| Compound | Symmetry | Case | Method | Result |
|---|---|---|---|---|
| Be3CoS4 | I-42m | temperature: 300 | Boltzmann equation in r2SCAN | ⟨Γ/ω⟩ (phonon BTE, r2SCAN, 300 K) 0.38 % |
| CrRh3O6 | R3 | temperature: 300 | Boltzmann equation in r2SCAN | ⟨Γ/ω⟩ (phonon BTE, r2SCAN, 300 K) 0.40 %; off-diagonal share of the lattice thermal conductivity at room temperature from r2SCAN Boltzmann transport 0.00 % |
| MnGeN2 | I-42d | temperature: 300 | Boltzmann equation in r2SCAN | ⟨Γ/ω⟩ (phonon BTE, r2SCAN, 300 K) 0.65 %; off-diagonal share of the lattice thermal conductivity at room temperature from r2SCAN Boltzmann transport 0.40 % |
| beta-potassium silyl | Pnma | temperature: 300 | Boltzmann equation in r2SCAN | ⟨Γ/ω⟩ (phonon BTE, r2SCAN, 300 K) 8.30 % |
| NiZr(BO3)2 | R-3 | temperature: 300 | Boltzmann equation in r2SCAN | ⟨Γ/ω⟩ (phonon BTE, r2SCAN, 300 K) 1.33 %; off-diagonal share of the lattice thermal conductivity at room temperature from r2SCAN Boltzmann transport 3.09 % |
| Ru2VIn | Fm-3m | temperature: 300 | Boltzmann equation in r2SCAN+rVV10 | ⟨Γ/ω⟩ (phonon BTE, r2SCAN, 300 K) 0.73 %; off-diagonal share of the lattice thermal conductivity at room temperature from r2SCAN Boltzmann transport 1.95 % |
| Mg3VS4 | I4/mmm | temperature: 300 | Boltzmann equation in r2SCAN+rVV10 | ⟨Γ/ω⟩ (phonon BTE, r2SCAN, 300 K) 1.00 %; off-diagonal share of the lattice thermal conductivity at room temperature from r2SCAN Boltzmann transport 2.00 % |
| Cs2BaPbV2O8 | P21 | temperature: 300 | Boltzmann equation in r2SCAN | ⟨Γ/ω⟩ (phonon BTE, r2SCAN, 300 K) 12.96 % |